GdxY1−xAlO3 (x = 0.375) (Pnma, orthorhombic), statistically disordered mixed crystal / r2SCAN meta-GGA / spin magnetisation per atom 0.00 Bohr magnetons per atom
Sr5Ge2P (I4/mcm, tetragonal) / r2SCAN meta-GGA / heat of formation -0.80 eV atom⁻¹
Li2IrO3 (lithium iridate) (C2/c, monoclinic) / r2SCAN meta-GGA / average Bader volume of Li 2.8 Å^3 / average Bader volume of Ir 11.9 Å^3 / average Bader volume of O 11.9 Å^3
InAuNb2 (I4/mmm, tetragonal) / r2SCAN meta-GGA / magnitude of e²qQ/h at the Au site 339 MHz / highest NQR transition frequency for Au 170 MHz
InSb/InxAl1−xSb (x = 0.75) heterojunction grown on In0.75Al0.25Sb(110) / HSE06 with spin–orbit coupling / valence band step from In0.75Al0.25Sb to InSb 0.173 eV / theoretical bandgap of InSb 0.143 eV
IrRh2Te6 (C2/m, monoclinic), Mössbauer hyperfine parameters of 193Ir / r2SCAN meta-GGA / Ir quadrupole splitting 1.37 mm/s / Vzz(Ir) 8.73 ×10²¹ V/m² / iridium electric field gradient (EFG) asymmetry parameter 0.35
InAg2PtSc4 (R-3m, rhombohedral) / r2SCAN meta-GGA / Vzz(Pt) 14.0 ×10²¹ V/m² / platinum electric field gradient (EFG) asymmetry parameter 0.00
SnCsPS4 (Pnma, orthorhombic), holes / HSE06 with spin–orbit coupling / S at carrier concentration 1e+18 cm⁻³ and T = 600 K 668 uV/K / S at carrier concentration 1e+19 cm⁻³ and T = 600 K 470 uV/K / S at carrier concentration 1e+20 cm⁻³ and T = 600 K 270 uV/K / S at carrier concentration 1e+21 cm⁻³ and T = 600 K 67 uV/K
cubic RhSi (100)/sillenite-type Bi12GeO20 (100) stack / r²SCAN+rVV10 with HSE06 band edges (remark: this method failed a lab check: a barrier's change between two metals on one substrate) / n-type SBH 0.96 eV
Mn2K2Br7 (P-1, triclinic) / r²SCAN+U+rVV10 / total magnetic moment per atom 0.00 Bohr magnetons per atom
amorphous Si0.4286N0.5714, N vacancy / HSE06 hybrid DFT (remark: this method failed its lab check in oxides; a learned potential made the glass; the carrier often lies away from the defect) / std. dev. of the +2/+1 charge transition level (above VBM, over sites) 0.49 eV
Cu7Ag (C2/m) / r2SCAN meta-GGA / ε2 at 633 nm 7.7